When gaseous Si(GeH3)Cl3⁻ (doublet, anion of: trichloro(germyl)silane) is calculated with ωB97X-D3(BJ), the ∠(Cl–Si–Ge)_max is 104 °.